Formula	Space group	System	Functional	Remark	Isotropic hyperfine parameter a for zirconium-91 [MHz]
monoclinic zirconium dioxide	-	Nb–F defect pair ($\mathrm{Nb_{Zr}}$–$\mathrm{F_{i}}$), charge +1, spin 1/2, about C1 symmetry, nucleus: Zr with 7 O at 2.05 to 2.28 Å, 4.27 Å from the atom with the most spin	HSE06	a lower, rearranged state exists; the isotropic part is numerically unsure by about 3 MHz; the isotropic part lacks core polarization	-8.62
HZO	Pc	F–Sc defect pair ($\mathrm{F_{O}}$–$\mathrm{Sc_{Hf}}$), polar orthorhombic phase, Hf and Zr in alternate (001) planes, charge -1, spin 1/2, on the O site with 2 Hf and 1 Zr at a mean 2.11 Å, about C1 symmetry, nucleus: Zr with 7 O at 2.02 to 2.30 Å, 3.52 Å from the atom with the most spin	r2SCAN on HSE06 geometries	hardly checked against measurements for such a metal; much of the isotropic part may be the PAW potential's error; the isotropic part is numerically unsure by about 3 MHz; the orbital term is left out, and may be large; the isotropic part lacks core polarization; in a test radical the isotropic part was over 25% off the all-electron value	-6.00